Simulation summary

r2SCAN+rVV10 predicts that a ferroelectric Pca2_1 ZrO₂(001) film sandwiched between W(110) electrodes under short-circuit conditions (8 cation planes thick, bcc W strained to fit the film, abrupt single-domain model, polarization counted from cubic fluorite, with 1 O added for each outermost cation at its top interface, polarized away from the top interface, at the interface that the polarization points toward) (remark: not checked against measurements) has a number of contacts per unit area between film O and electrode W atoms of 8.8 per nm², a d_min(O_film–W_electrode) of 1.99 angstrom, a mean separation of film O and electrode W atoms in contact across the interface of 2.07 angstrom, a number of contacts per unit area between film Zr and electrode W atoms of 28.8 per nm², a d_min(Zr_film–W_electrode) of 2.84 angstrom and a mean separation of film Zr and electrode W atoms in contact across the interface of 3.26 angstrom.